Simulation summary

compound, symmetry, case, functional, result, measured
CrN, "P-62m, no. 189", -, r²SCAN, D(E) averaged from about 0.2 eV below to about 0.2 eV above E_F 0.418 states/eV per atom; spin polarisation of the electronic states near the Fermi level 59.82 %; highest spin magnetic moment among all atomic sites 1.382 μB, "CrN (orthorhombic, Pnma): ordered moment = 2.4 μB (for Cr)"
Sc2CoAg, "P4/mmm, no. 123", -, PBEsol, D(E) averaged from about 0.2 eV below to about 0.2 eV above E_F 0.707 states/eV per atom; mean magnitude of the group velocity on the Fermi surface 3.941 10⁵ m/s; spin polarisation of the electronic states near the Fermi level 2.32 %; highest spin magnetic moment among all atomic sites 0.548 μB, -
MgYIr2Ga2, "P-3m1, no. 164", -, mTASK, D(E) averaged from about 0.2 eV below to about 0.2 eV above E_F 0.202 states/eV per atom, -
Mg2ScZn6, "P6/mmm, no. 191", same cell size and shape as Mg2TiZn6, HSE06, D(E) averaged from about 0.2 eV below to about 0.2 eV above E_F 0.387 states/eV per atom, -